N2 adsorbed on CO-precovered Ru(0001) with 9.8 CO per nm², lateral cell area: 1.02 nm² by rev-vdW-DF2 -> q_Bader(ads) -0.10 e, adsorption-induced work function change -0.03 eV, harmonic ν_max of the adsorbate 2209 1/cm
Hf(NH2)CpCl2 adsorbed on Hf/N-terminated HfN(100) by rev-vdW-DF2 -> q_Bader(ads) -0.86 e, adsorption-induced work function change at a coverage of one adsorbate per 1.03 nm² 0.19 eV, harmonic ν_max of the adsorbate 3456 1/cm
Rh(CH2CHCH2)3 adsorbed on CO-precovered Rh(111) with 7.6 CO per nm², lateral cell area: 1.57 nm² by rev-vdW-DF2 (remark: an adsorbed state may be short-lived) -> q_Bader(ads) 0.76 e, adsorption-induced work function change -2.05 eV, harmonic ν_max of the adsorbate 3182 1/cm
F adatom on Si-terminated Mo3Si(110) at an F precoverage of 8.9 nm⁻², lateral cell area: 1.35 nm² by rev-vdW-DF2 (remark: the surface itself rearranges) -> q_Bader(ads) -0.59 e, adsorption-induced work function change 0.12 eV, harmonic ν_max of the adsorbate 563 1/cm
cyclic CCHCHCHCH adsorbed on the Ir(100) surface by rev-vdW-DF2 -> q_Bader(ads) -0.22 e, adsorption-induced work function change at a coverage of one adsorbate per 1.19 nm² -0.81 eV, harmonic ν_max of the adsorbate 3114 1/cm
W(NtBu)2(NMe2)2 adsorbed on hydroxylated wurtzite ZnO(0001), with 5.6 bridging OH per nm², adsorbed as the whole molecule, 0.69 per square nanometre by r²SCAN+rVV10 (remark: the slab has an unscreened polarization field; a bond of the surface opens) -> total Bader charge summed over the adsorbate atoms, net of nuclear charge -0.11 e, adsorption-induced change in vacuum level, ΔE_vac 0.72 eV
Al(C2H5)3 adsorbed on Al-terminated θ-CuAl2(001) precovered with 2.2 hfac per nm², 1.83 nm² cell, hfac: hexafluoroacetylacetonate by rev-vdW-DF2 (remark: the layer rearranges into a lower form than its reference; the search may have missed a lower arrangement of the layer) -> q_Bader(ads) 0.05 e, adsorption-induced work function change -0.09 eV, harmonic ν_max of the adsorbate 3002 1/cm
SiH4 adsorbed on a (110) molybdenum surface already carrying 2.3 acetylacetonate groups per square nanometer, 1.75 nm² cell, acac: acetylacetonate by rev-vdW-DF2 (remark: an adsorbed state may be short-lived; it may split as it lands; the layer has a lower arrangement that the search missed) -> q_Bader(ads) -0.71 e, adsorption-induced work function change -0.05 eV, harmonic ν_max of the adsorbate 2094 1/cm
CHCHCH adsorbed on Al-terminated Ni2Al3(10-11) by rev-vdW-DF2 -> q_Bader(ads) -2.27 e, adsorption-induced work function change at a coverage of one adsorbate per 1.21 nm² -0.17 eV, harmonic ν_max of the adsorbate 2985 1/cm
CO adsorbed on Ge(111), with one H on each top Ge atom, coverage 0.80 per nm², intact by r²SCAN+rVV10 -> total Bader charge summed over the adsorbate atoms, net of nuclear charge -0.01 e, adsorption-induced change in vacuum level, ΔE_vac -0.02 eV